Task: estimate the DFT (r2SCAN) result for a Zn atom (bonded to 4 O at 1.91 to 2.05 Å) in InGaZnO4 with an amorphous structure (defect-free, quenched sample 6) (remark: such values missed their lab check; a learned potential made the glass).
Answer: ⁶⁷Zn quadrupole coupling constant (C_Q) 47.5 MHz and quadrupolar asymmetry 0.15